First-principles data

Q: What does DFT (PBEsol) give for Hf2LaKO6 (space group P4/mmm) (at 6 GPa)?
A: The lowest q = 0 optical phonon frequency ν_opt (minus sign if imaginary) is -28.02 cm⁻¹.

Task: estimate the DFT (PBEsol) result for CoMn4Li7O12 (space group C2) (remark: not the ground state).
Answer: magnetic moment per atom 0.57 μ_B/atom

Task: estimate the DFT (PBE) result for a sheet of AlBP2.
Answer: ionization energy 5.33 eV

Task: estimate the DFT (PBE) result for CdSe (space group P63mc).
Answer: conduction-band effective mass 0.06 mₑ
When CdSe (phase not stated) is measured, the electron mass is 0.13 m_e (300 K, zincblende and wurtzite not distinguished).